DFT results

MS2 run on ordered Hf0.5Zr0.5Ni3 (space group P-6m2), under biaxial strain of -1.5% in the (10-10) plane finished: computed band gap = 0.00 eV